{"formula": "LiCoSbO4", "sg": "No. 12", "xc": "r²SCAN", "computed smallest valence-to-conduction band separation at the same k-point [eV]": 1.11}
{"formula": "CsMnHfAsS2", "sg": "Cmcm", "case": "transition: Néel", "xc": "r²SCAN linear response, mean field", "linear-response MFA antiferromagnetic transition temperature T_N [K]": 669}